PdFeB$_2$ (I$\bar{4}$m2, tetragonal) by DFT-PBEsol => formation energy from the elements -0.22 eV atom⁻¹
Al3PBiSb (P3m1) by DFT (LDA) (remark: doubtful: it includes the strain energy of another functional's geometry) => formation energy from the elements -0.12 eV atom⁻¹
InBNP (P3m1, trigonal) by PET-MAD-S 1.6+D3(BJ) (machine-learned potential) => formation energy from the elements -0.28 eV atom⁻¹
aluminum nitride (AlN), atomically thin sheet by PET-OMAD-S (machine-learned potential) => formation energy from the elements -0.90 eV atom⁻¹
In2GeSiO7 (Cm) by revPBE (remark: doubtful: it includes the strain energy of another functional's geometry) => formation energy from the elements -1.71 eV atom⁻¹
ordered InSb$_{0.75}$As$_{0.25}$ (P$\bar{4}$3m, cubic) by PET-OMAD-S (machine-learned potential) => formation energy from the elements -0.09 eV atom⁻¹
Mg$_2$GeO$_2$S$_2$ (Cm, monoclinic) by DFT-PBEsol => formation energy from the elements -1.57 eV atom⁻¹
ordered CdSe$_{0.75}$Te$_{0.25}$ (P3m1, trigonal) by DFT-PBEsol => formation energy from the elements -0.51 eV atom⁻¹
LaCo2GeSi (I4mm) by revPBE (remark: doubtful: it includes the strain energy of another functional's geometry) => formation energy from the elements -0.62 eV atom⁻¹
ZrHf3O8 (Cmmm) by DFT-r2SCAN => formation energy from the elements -3.74 eV atom⁻¹
GaScN2 (P-4m2) by PET-OMAD-S (machine-learned potential) => formation energy from the elements -1.10 eV atom⁻¹
ordered GeS$_{0.4}$Se$_{0.6}$ (C2/m, monoclinic) by DFT-r2SCAN => formation energy from the elements -0.14 eV atom⁻¹